{"formula": "orthorhombic intermetallic AuAg4Ga", "sg": "Amm2, no. 38", "case": "neutral Au-on-Ga antisite, 36-atom cell, μi = μi(pure element)", "xc": "r2SCAN meta-GGA", "formation energy [eV]": -0.37}
{"formula": "orthorhombic Sc5Ge2Te2", "sg": "Cmce, no. 64", "case": "neutral Sc-on-Ge antisite, 36-atom cell, μi = μi(pure element)", "xc": "r2SCAN meta-GGA", "formation energy [eV]": 3.79}
{"formula": "tetragonal intermetallic Mg3La4Ag", "sg": "P4/mmm, no. 123", "case": "neutral La vacancy (8-fold site), 32-atom cell, μi = μi(pure element)", "xc": "HSE06 hybrid DFT", "remark": "doubtful: it includes the strain energy of another functional's geometry", "formation energy [eV]": 1.89}
{"formula": "Hf2Mn3Ga", "sg": "R-3m", "case": "neutral Hf-on-Mn antisite, 24-atom cell, from the pure elements", "xc": "DFT (PBEsol)", "formation energy [eV]": 1.18}
{"formula": "monoclinic Hg6SeTe5", "sg": "P2, no. 3", "case": "neutral Se-on-Te antisite (site 2 of 3), 24-atom cell, μi = μi(pure element)", "xc": "WC", "remark": "doubtful: it includes the strain energy of another functional's geometry", "formation energy [eV]": 0.06}
{"formula": "tetragonal intermetallic Mg2NiAu4", "sg": "I4/mmm, no. 139", "case": "neutral Ni-on-Au antisite, 28-atom cell, μi = μi(pure element)", "xc": "PET-OMat-S (machine-learned potential)", "formation energy [eV]": 0.76}
{"formula": "monoclinic intermetallic HfZr2NbZn8", "sg": "Cm, no. 8", "case": "neutral Zr vacancy (next to 1 Hf, 12 Zn and 3 Zr), 36-atom cell, μi = μi(pure element)", "xc": "MACE-MPA-0 (machine-learned potential)", "formation energy [eV]": 2.09}
{"formula": "monoclinic SnGePbSi5", "sg": "Cm, no. 8", "case": "neutral Sn vacancy, 32-atom cell, μi = μi(pure element)", "xc": "DFT (PBEsol)", "formation energy [eV]": 1.45}